First-principles data

Task: estimate the HSE06 result for monoclinic Ca2NbO6Ru in P21/c, #14.
Answer: theoretical band gap E_g 1.54 eV

Q: What does HSE06 give for monoclinic Al3Be2Li3Mg2S10 in P21, #4?
A: The theoretical band gap E_g is 5.18 eV.

Q: What does r²SCAN+rVV10 give for Cs10ICl9 in P4/mmm?
A: The theoretical band gap E_g is 3.85 eV.

Task: estimate the DD-r²SCANH with spin-orbit coupling result for tetragonal CaCdF6Rb2 in P4/mbm, #127.
Answer: theoretical band gap E_g 9.45 eV

Q: What does HSE06 give for Hg(HF)2(OH)F in P21/m?
A: The theoretical band gap E_g is 4.57 eV.

Q: What does vdW-DF-cx give for trigonal As3S4W2 in P312, #149?
A: The theoretical band gap E_g is 0.65 eV.

Q: What does HSE06 give for orthorhombic AgLiS3Si in C2221, #20?
A: The theoretical band gap E_g is 3.30 eV.

Q: What does r2SCAN give for monoclinic CrFe2Pt4 in C2/m, #12?
A: The theoretical band gap E_g is 0.00 eV.

Q: What does HSE06 give for β-Mo2NdO8Rb (remark: 4f levels left out)?
A: The theoretical band gap E_g is 5.13 eV.

Task: estimate the r2SCAN result for Na2Ti4O9 in P-3c1.
Answer: theoretical band gap E_g 3.57 eV

Task: estimate the DD-RSH-CAM with spin-orbit coupling result for orthorhombic I5NaSn2 in Cmcm, #63.
Answer: theoretical band gap E_g 2.08 eV

Q: What does an optimally tuned hybrid give for trigonal BHP in P3m1, #156?
A: The theoretical band gap E_g is 3.22 eV.

Task: estimate the HSE06 result for triclinic Ge2O5Ra in P-1, #2.
Answer: theoretical band gap E_g 4.58 eV

Task: estimate the r2SCAN result for fluorite-type uranium dinitride.
Answer: theoretical band gap E_g 0.85 eV

Q: What does evGW0 give for ZnIn2(P2S6)2 in P2?
A: The theoretical band gap E_g is 3.06 eV.

Task: estimate the HSE06 result for rhombohedral Cu2MgTe2 in R-3m, #166.
Answer: theoretical band gap E_g 1.60 eV